* amorphous indium gallium zinc oxide with an atomic ratio of In:Ga:Zn = 3:1:1, O atom (bonded to 2 In and 2 Zn at 1.94 to 2.12 Å), pristine, quenched model 8: LAK on r2SCAN geometries (remark: such values missed their lab check; a learned potential made the glass) quadrupole coupling C_Q of ¹⁷O -1.78 MHz
* amorphous indium gallium zinc oxide with an atomic ratio of In:Ga:Zn = 1:3:2, O atom (bonded to 1 Ga and 2 Zn; 3.47 Å from the defect) at interstitial H (charge -1; as a hydroxyl; nearest metals Zn at 2.4 Å, Ga at 2.4 Å, In at 2.7 Å, Zn at 2.8 Å and Zn at 2.8 Å): r²SCAN (remark: such values missed their lab check; a learned potential made the glass; metals trap two of the electrons, and in HSE06 such forms are almost never as stable as charge +1) quadrupole coupling C_Q of ¹⁷O -2.81 MHz, field-gradient asymmetry η 0.83
* a-GaZnO (Ga:Zn = 5:1), O atom (bonded to 2 Ga and 1 Zn at 1.81 to 2.09 Å), pristine, quenched model 8: LAK on r2SCAN geometries (remark: such values missed their lab check; a learned potential made the glass) quadrupole coupling C_Q of ¹⁷O 4.80 MHz
* amorphous indium gallium zinc oxide with an atomic ratio of In:Ga:Zn = 3:2:1, O atom (bonded to 3 Ga; 3.07 Å from the defect) at an O vacancy (charge 0; the missing O was bonded to 1 In, 1 Ga and 1 Zn; nearest metals Zn at 2.1 Å, In at 2.3 Å, Ga at 2.5 Å, Ga at 2.6 Å and Zn at 3.2 Å): LAK on r2SCAN geometries (remark: such values missed their lab check; a learned potential made the glass) quadrupole coupling C_Q of ¹⁷O 5.32 MHz
* a-GaZnO (Ga:Zn = 1:5), O atom (neighbours Ga at 1.84 Å (which has 4 O), Zn at 1.98 Å (4 O), Zn at 2.06 Å (4 O), Zn at 2.09 Å (4 O); 3.83 Å from the defect) at interstitial H (charge -1; as H on metal; nearest metals Zn at 1.6 Å, Zn at 1.7 Å, Ga at 3.3 Å, Zn at 3.4 Å and Zn at 3.5 Å): LAK on r2SCAN geometries (remark: such values missed their lab check; a learned potential made the glass; usually not the lowest form at this charge; includes a lasting rearrangement of the glass) quadrupole coupling C_Q of ¹⁷O -2.68 MHz, field-gradient asymmetry η 0.52
* amorphous indium gallium zinc oxide with an atomic ratio of In:Ga:Zn = 2:1:2, O atom (bonded to 2 In and 1 Zn at 1.91 to 2.08 Å), pristine, quenched model 5: LAK on r2SCAN geometries (remark: such values missed their lab check; a learned potential made the glass) quadrupole coupling C_Q of ¹⁷O 4.43 MHz
* amorphous indium gallium zinc oxide with an atomic ratio of In:Ga:Zn = 5:1:3, O atom (bonded to 2 In and 1 Ga at 1.82 to 2.19 Å), pristine, quenched model 5: LAK on r2SCAN geometries (remark: such values missed their lab check; a learned potential made the glass) quadrupole coupling C_Q of ¹⁷O 2.61 MHz
* amorphous In-Ga oxide (In:Ga = 1:1), O atom (bonded to 2 In and 1 Ga at 1.84 to 2.13 Å), defect-free, quenched sample 8: LAK on r2SCAN geometries (remark: such values missed their lab check; a learned potential made the glass) quadrupole coupling C_Q of ¹⁷O 5.11 MHz
* amorphous In-Zn oxide (In:Zn = 1:5), O atom (bonded to 4 Zn at 1.92 to 1.99 Å), defect-free, quenched sample 5: r2SCAN with semicore states (remark: such values missed their lab check; a learned potential made the glass) quadrupole coupling C_Q of ¹⁷O -1.40 MHz
* a-InZnO (In:Zn = 2:1), O atom (bonded to 3 In; 3.65 Å from the defect) at an O vacancy holding one H (charge -1; as H on metal; the missing O was bonded to 3 In and 1 Zn; nearest metals In at 1.9 Å, In at 2.1 Å, In at 2.6 Å, Zn at 2.7 Å and In at 2.9 Å): r²SCAN (remark: such values missed their lab check; a learned potential made the glass; it may ionize in a larger cell; metals trap two of the electrons, and in HSE06 such forms are almost never as stable as charge +1) quadrupole coupling C_Q of ¹⁷O 4.68 MHz, field-gradient asymmetry η 0.27
* a-GaZnO (Ga:Zn = 1:1), O atom (bonded to 2 Ga and 2 Zn; 3.40 Å from the defect) at interstitial H (charge -1; as a hydroxyl; nearest metals Zn at 2.4 Å, Ga at 2.5 Å, Ga at 2.6 Å, Zn at 2.7 Å and Ga at 3.0 Å): r²SCAN (remark: such values missed their lab check; a learned potential made the glass; metals trap two of the electrons; includes a lasting rearrangement of the glass) quadrupole coupling C_Q of ¹⁷O 2.14 MHz, field-gradient asymmetry η 0.87
* amorphous indium gallium zinc oxide with an atomic ratio of In:Ga:Zn = 5:1:6, O atom (bonded to 2 In and 2 Zn; 3.80 Å from the defect) at interstitial H (charge -1; as a hydroxyl; nearest metals In at 2.6 Å, In at 2.6 Å, In at 2.6 Å, Ga at 2.7 Å and Zn at 2.9 Å): LAK on r2SCAN geometries (remark: such values missed their lab check; a learned potential made the glass; it may ionize in a larger cell; metals trap two of the electrons, and in HSE06 such forms are almost never as stable as charge +1; includes a lasting rearrangement of the glass) quadrupole coupling C_Q of ¹⁷O 5.27 MHz